Computed values

H_i in a-Ga-Zn-O (Ga:Zn = 2:1) by r2SCAN + transition-state theory (remark: a learned potential made the glass; the activation energy is too high, to judge by measurements) -> standard deviation over samples of the activation energy of the defect's diffusivity (charge +1, 100 to 400 °C) 0.10 eV
H_i in low-density a-InGaZnO4 (ρ = 5.53 g/cm³) by HSE06 (relaxed in HSE06) + transition-state theory with r2SCAN prefactors (remark: a learned potential made the glass; the activation energy is too high, to judge by measurements) -> standard deviation over samples of the activation energy of the defect's diffusivity (charge +1, 100 to 400 °C) 0.11 eV